r2SCAN+rVV10 predicts that Br$_2$Cl$_2$PdTl$_2$ in Cmmm has a volume of 31.1 Å³/atom.

DFT-r2SCAN predicts that As$_5$Cd$_6$Cs$_2$ in I4/mmm has a formation energy of -0.37 eV/atom.

Boltzmann equation in r2SCAN predicts that NaReN2 in P63/mmc (temperature: 300) has a mean lattice thermal conductivity at 300 K by the Boltzmann equation in r2SCAN of 70.89 W/(m K) and a share of the lattice thermal conductivity that is tunnelling between modes at 300 K by the Boltzmann equation in r2SCAN of 0.0 %.

DFT-r2SCAN predicts that AcK$_2$Nb$_3$O$_9$ in P4/mmm has a phonon-limited resistivity at 300 K along the best direction of 25.91 μΩ cm, a ratio of the highest to the lowest resistivity by direction of 4.15, a phonon-limited resistivity at 77 K by Ziman's formula in r2SCAN of 2.63 μΩ cm, a rise of the phonon-limited resistivity with temperature at 300 K in r2SCAN of 0.451 % per K, a Drude lifetime of the electrons at 300 K in r2SCAN of 13.5 fs and a plasma energy in r2SCAN of 3.23 eV.